Simulation summary

Task: estimate the one-shot HSE06 on r2SCAN+rVV10 orbitals and geometries result for an unsupported monoclinic θ-Al2O3(100) film (C2/m, 8 cation layers) (orientation given in the axes of a 11.8 × 2.9 × 5.6 Å cell, both faces clean) (remark: this method missed its lab check; the k-mesh can miss a band edge).
Answer: average bulk-referenced IP of the two surfaces 7.87 eV

Q: What does one-shot HSE06 on r2SCAN+rVV10 orbitals and geometries give for a vacuum-separated ZrO2 (100) slab containing 3 cation planes and constructed from the antipolar orthorhombic structure (space group Pbca) (orientation given in the axes of a 10.1 × 5.3 × 5.1 Å cell, both faces clean) (remark: not checked against measurements; it may have no barrier to the lower form; only metastable; the k-mesh can miss a band edge)?
A: The ionisation energy on the higher-vacuum-level side is 8.10 eV, the ionization energy (IE) on the side with the lower vacuum energy is 7.76 eV, the electron affinity (EA) at the higher-vacuum-level face is 3.20 eV, the E_vac − E_CBM on the side where the vacuum level is lower is 2.86 eV and the calculated energy gap (counting any surface states) is 4.90 eV.

Task: estimate the HSE06 on r2SCAN+rVV10 geometries result for a (100) slab in vacuum with 6 cation layers cleaved from bulk rock-salt ZnO (space group Fm-3m) (zero adsorbate coverage) (remark: not checked against measurements; the k-mesh can miss a band edge).
Answer: IP (average of both sides) 5.84 eV, mean electron affinity of the two faces 3.37 eV and calculated energy gap (counting any surface states) 2.48 eV

Task: estimate the one-shot HSE06 on r2SCAN+rVV10 orbitals and geometries result for a slab model of the orthorhombic Pca21 HfO2 (011) surface (free-standing, 8 cation layers) (polar c axis, 1 × (3 O → 2 N) per 37 Å² cell on each surface) (remark: not checked against measurements; the k-mesh can miss a band edge).
Answer: ionization potential (IP) on the positive-polarization side 4.90 eV, IE of the P⁻ face 6.06 eV, EA of the positively polarized surface 1.59 eV, electron affinity (negative polarization face) 2.75 eV and calculated energy gap (counting any surface states) 3.31 eV

Task: estimate the one-shot HSE06 on r2SCAN+rVV10 orbitals and geometries result for a substrate-free Hf0.5Zr0.5O2 film 6 cation layers thick, cut parallel to the (110) plane of the tetragonal P42/nmc crystal (indexed with a = 3.6 Å, b = 3.6 Å, c = 5.2 Å, alternating Hf/Zr planes, -1.5% in-plane biaxial strain, unpassivated) (remark: this method missed its lab check; it may have no barrier to the lower form; only metastable; the k-mesh can miss a band edge).
Answer: average bulk-referenced IP of the two surfaces 8.95 eV

Task: estimate the r2SCAN+rVV10 result for a free-standing (110) film of 7 cation layers cut from cubic (fluorite, Fm-3m) CeO2 (bare) (remark: not checked against measurements; the k-mesh can miss a band edge).
Answer: IP (average of both sides) 5.08 eV, mean electron affinity of the two faces 3.32 eV and calculated energy gap (counting any surface states) 1.77 eV

Task: estimate the r2SCAN+rVV10 result for a free-standing (101) film of 4 cation layers cut from anatase (I41/amd) TiO2 (2×1 cell, with 1 × (O replaced by 2 F) on each face per 39 Å² cell) (remark: the same calculation in HSE06 missed its lab check; the k-mesh can miss a band edge).
Answer: average bulk-referenced IP of the two surfaces 8.78 eV

Q: What does r2SCAN+rVV10 give for an isolated slab of 4 cation layers cleaved from bulk rutile GeO2 (P42/mnm) along the (101) plane (zero adsorbate coverage) (remark: not checked against measurements; the k-mesh can miss a band edge)?
A: The IP (average of both sides) is 7.79 eV, the mean electron affinity of the two faces is 5.62 eV and the calculated energy gap (counting any surface states) is 2.17 eV.

Task: estimate the r2SCAN+rVV10 result for the 10-cation-layer free-standing (11-20) slab of hexagonal wurtzite GaN (P63mc) (H2O coverage of 1 per 29 Å² on each side) (remark: not checked against measurements; sensitive to the arrangement of H; the k-mesh can miss a band edge).
Answer: IP (average of both sides) 6.95 eV, mean electron affinity of the two faces 4.65 eV and calculated energy gap (counting any surface states) 2.30 eV

Q: What does r2SCAN+rVV10 give for a free-standing (-111) film of 6 cation layers cut from monoclinic (P21/c) HfO2 (bare, doped with 1 Ce for Hf per 44 Å² cell, dopants in the second cation layer) (remark: not checked against measurements; the k-mesh can miss a band edge)?
A: The ionisation energy at the face closer to the dopants is 6.84 eV, the ionization energy at the surface far from the dopants is 6.84 eV, the EA (surface nearest the dopants) is 5.00 eV, the electron affinity E_ea of the film face away from the dopants is 5.00 eV and the calculated energy gap (counting any surface states) is 1.84 eV.